First-principles data

We ran r2SCAN+rVV10 on TlNp2Br6 (C2/m) and found that its average volume per atom is 37.4 Å3/atom.